Simulation summary

Calculations on Cu₃NiO₉P₂ (space group No. 14) with r²SCAN+U yield an elastic constant C44 of 48.1 GPa, an elastic constant C55 of 68.3 GPa, an elastic constant C66 of 56.2 GPa, an elastic constant C15 of 2.0 GPa, an elastic constant C25 of -4.4 GPa and an elastic constant C35 of -6.4 GPa.

Calculations on NdAu₃Al₇ intermetallic (space group No. 167) with DFT-r2SCAN yield an elastic constant C11 of 185 GPa, an elastic constant C12 of 73.2 GPa, an elastic constant C13 of 59.5 GPa, an elastic constant C33 of 248 GPa, an elastic constant C44 of 83.6 GPa and an elastic constant C14 of -1.7 GPa.

Calculations on titanium vanadium boride (TiV₂B₂) (space group No. 127) with DFT-r2SCAN yield an elastic constant C11 of 514 GPa, an elastic constant C12 of 83.1 GPa, an elastic constant C13 of 130 GPa, an elastic constant C33 of 399 GPa, an elastic constant C44 of 187 GPa and an elastic constant C66 of 167 GPa.

With r²SCAN+U, we obtain for GeVO₄ (space group No. 82) an elastic constant C16 of 1.2 GPa.

With r²SCAN+rVV10, we obtain for Li2Sn(OH)6·2H2O (space group P21/c) an elastic constant C11 of 102 GPa, an elastic constant C12 of 18.2 GPa, an elastic constant C13 of 39.7 GPa, an elastic constant C22 of 90.6 GPa, an elastic constant C23 of 18.5 GPa and an elastic constant C33 of 98.9 GPa.

With DFT-r2SCAN, we obtain for Bi2ZnZrO6 (space group R3) (remark: elastically unstable) an elastic constant C15 of 0.9 GPa.

Calculations on Ca5Pd6Sn6 (space group Im-3m) with DFT-r2SCAN yield an elastic constant C11 of 131 GPa, an elastic constant C12 of 36.2 GPa and an elastic constant C44 of 28.2 GPa.

With r²SCAN+rVV10, we obtain for La6Bi3Te2Se (space group C2/m) an elastic constant C46 of -10.4 GPa.